Calculated properties

| crystal | space group | functional | heat of formation [eV/atom] |
|---|---|---|---|
| tetragonal ordered CuIn0.5Ga0.5S2 | I-42m, tetragonal | r2SCAN meta-GGA | -0.68 |
| tetragonal niobium tungsten boride (Nb2WB2) | P4/mbm, tetragonal | r2SCAN meta-GGA | -0.69 |
| CuTa12Mo11O48 | P1 | r2SCAN+U | -2.66 |
| hexagonal barium calcium silicide (BaCaSi) | P-62m, hexagonal | r2SCAN+rVV10 | -0.49 |
| rhombohedral calcium yttrium oxide (Ca2Y2O5) | R-3m, rhombohedral | r2SCAN+rVV10 | -3.58 |
| tetragonal Mn5Si3O12 | I4_1/acd, tetragonal | r2SCAN+U | -2.50 |
| orthorhombic niobium gallium silicide (NbGaSi) | Cmcm, orthorhombic | r2SCAN meta-GGA | -0.48 |
| TaRuTe4 | Pmn21 | r2SCAN meta-GGA | -0.39 |